Computed values

At the hybrid DFT (HSE06) level, Ge_{Al} (site 1 of 2) in orthorhombic IrAl3 (#62) (1 in 24) (remark: doubtful: it includes the strain energy of another functional's geometry) shows a ΔE_sub of 0.9 eV.
According to DFT (LDA), P_{S} in tetragonal Al2SSe2 (#109) (1 in 6) (remark: doubtful: it includes the strain energy of another functional's geometry) has a ΔE_sub of 2.8 eV.
At the DFT (r2SCAN) level, Ta_{Yb} in tetragonal YbAu2 (#139) (1 in 9) (remark: doubtful) shows a ΔE_sub of 2.5 eV.
At the DFT (PBEsol) level, S substituting for Se in Cu5Se2O (P21/m) (1 in 8) shows a ΔE_sub of -0.2 eV.
At the hybrid DFT (HSE06) level, Mn_{Mg} (4-fold site) in β′-Mg9Si5 (1 in 18) shows a ΔE_sub of 0.1 eV.
At the BLYP+D3(BJ) level, As substituting for N (next to 1 Ge and 3 Si) in SnGe2Si3N8 (R-3m) (1 in 16) (remark: doubtful: it includes the strain energy of another functional's geometry) shows a ΔE_sub of 4.2 eV.
According to PET-OMat-S (machine-learned potential), Cu_{Ta} in trigonal TaB2 (#164) (1 in 18) has a ΔE_sub of 2.4 eV.
According to DFT (LDA), Pb_{P} in tetragonal ZrP2S6 (#84) (1 in 8) has a ΔE_sub of 2.9 eV.